DFT results

When Pb (P63/mmc) is measured, the bulk modulus is 46.63 GPa (hcp, high-pressure phase, extrapolated to zero pressure, diamond anvil XRD). We ran r²SCAN on hcp Pb and found that its B_0 is 43 GPa.

When Sc2MgCdAl2O8 in Pm is calculated with MACE-MPA-0 (machine-learned potential), the B_0 is 157 GPa.

When VNbC2 in No. 74 is calculated with PET-OMat-S (machine-learned potential), the B_0 is 284 GPa.

When CaPd5 in No. 191 is calculated with CHGNet 0.3.0 (machine-learned potential), the B_0 is 104 GPa.

We ran GGA-PBEsol on Y3InN4 in No. 166 and found that its B_0 is 172 GPa.

Experimentally, unstrained ZrN (Fm-3m) has a bulk modulus of 248 GPa. We ran GGA-PBE on ZrN in No. 225 (on the lattice of InN) and found that its B_0 is 184 GPa.

We ran BLYP on CsCdI3 in No. 221 and found that its B_0 is 15 GPa.

We ran MACE-MPA-0 (machine-learned potential) on ordered Al0.5In0.5GaO3 in No. 146 and found that its B_0 is 186 GPa.

We ran PET-OMat-S (machine-learned potential) on YCrAsS in No. 129 (remark: doubtful: it relaxed to a cell whose proportions differ from the given one's by over 8%) and found that its B_0 is 42 GPa.

We ran PET-OMat-S (machine-learned potential) on TiSiC2 in No. 160 and found that its B_0 is 172 GPa.

We ran SevenNet-0 (machine-learned potential) on Mg3CdN in No. 221 and found that its B_0 is 64 GPa.

We ran PET-MAD-S 1.6 (machine-learned potential) on zinc-blende Si0.5Ge0.5 in No. 216 and found that its B_0 is 78 GPa.

When NbMoCN in No. 156 is calculated with PET-MAD-S 1.6 (machine-learned potential), the B_0 is 308 GPa.

When Ga2AlBi3 in No. 186 is calculated with PET-OMat-S (machine-learned potential), the B_0 is 36 GPa.

When MnCrAl2 in No. 225 is calculated with DFT-LDA, the B_0 is 167 GPa.

We ran PET-OMat-S (machine-learned potential) on MnCo3 in No. 123 and found that its B_0 is 148 GPa.